| Compound | Functional | Remark | Volumetric mass density of the gate dielectric [g/cm^3] | Electronic dielectric constant of the gate insulator |
|---|---|---|---|---|
| a-Zr0.8Ho0.2O1.9/4H-SiC heterojunction | r2SCAN meta-GGA | a learned potential made the glass | 5.993 | 4.384 |